First-principles data

formula & symmetry & system & method & theoretical band gap [eV] \\
\hline
SrCu4Sn2 & I4/mcm & - & SOGGA & 0.00 \\
Na2CrF4 & P21/c & - & r2SCAN+rVV10 & 1.89 \\
monoclinic Sc$_2$NO & C2/c & (001) face, film thickness 6.7 Å & HSE06 & 0.00 \\
orthorhombic HgP$_2$ & Pna2$_1$ & (100) face, film thickness 4.9 Å & HISS & 2.08 \\